Computed values

* Sr2H3I [P-3m1], holes: r²SCAN+SOC peak thermoelectric power factor per relaxation time at room temperature 6.2 ×10¹⁰ W/(m K² s), peak thermoelectric power factor per relaxation time at 600 K 14 ×10¹⁰ W/(m K² s), peak thermoelectric power factor per relaxation time at 900 K 20 ×10¹⁰ W/(m K² s)
* Ba2(NO3)(OH)3 [P-62m], holes: HSE06+SOC peak thermoelectric power factor per relaxation time at room temperature 12 ×10¹⁰ W/(m K² s), peak thermoelectric power factor per relaxation time at 600 K 28 ×10¹⁰ W/(m K² s), peak thermoelectric power factor per relaxation time at 900 K 35 ×10¹⁰ W/(m K² s)